Computed values

Compound  Case  Method  Remark  Result
NH2 adsorbed on Ru(0001) precovered with 2.0 tmm per nm²  1.02 nm² cell, tmm: trimethylenemethane  rev-vdW-DF2  this method missed its lab check on clean surfaces  formation energy (against NH3(g) and H2(g)) -0.63 eV; change in adsorption energy from the clean surface (positive if weaker) 0.11 eV
Cl interstitial in amorphous InGaZnO4  site that at charge -1 holds Cl as chloride bridging three Zn cations at 2.30, 2.51 and 2.68 Å, Fermi energy at the conduction band bottom, half of one Cl2 molecule as reference  DFT-HSE06  a learned potential made the glass; not checked against measurements; one site in one model  formation energy (charge -1) -0.30 eV
cyclo-CCCHCHCHCH adsorbed on Mo(111)  -  r2SCAN+rVV10//rev-vdW-DF2  the same calculation in rev-vdW-DF2 missed its lab check  formation energy (against CH4(g) and H2(g)) 5.69 eV
MeCp adsorbed on Rh(211)  -  RPBE//rev-vdW-DF2  the same calculation in rev-vdW-DF2 missed its lab check  formation energy (against CH4(g) and H2(g)) 5.96 eV